At the DFT-PBEsol level, Gd6As2PSb3 (C2/m) shows a mean distance from the Gd site to its 6 nearest neighbours of 2.982 Å.